Simulation summary

* Pb2MnSiO6 [P2_1/m, #11]: r²SCAN+U mean atomic volume 14 Å³/atom
* MnCrGeO6 [C2/m]: r²SCAN+U mean atomic volume 9 Å³/atom
* KAu (potassium auride) [Pm-3m, #221]: PBE mean atomic volume 32 Å³/atom
* CaAgCu4O8 [I-4, #82]: r²SCAN mean atomic volume 11 Å³/atom
* Ba2TeF2 [P4/mmm, #123]: r²SCAN+rVV10 mean atomic volume 27 Å³/atom
* FrYS2 [R-3m, #166]: r²SCAN+rVV10 mean atomic volume 29 Å³/atom
* BaSrSb [I4/mmm]: r²SCAN+rVV10 mean atomic volume 40 Å³/atom
* LiIn2 [P6_3/mmc, #194]: r²SCAN mean atomic volume 26 Å³/atom